- LuYLi2S4 (space group I-4m2): r²SCAN calculated bandgap energy 2.4 eV
- Al4GaP4As (space group Imm2), (100)-oriented surface, 3.9 Å thick film: r²SCAN calculated bandgap energy 2.5 eV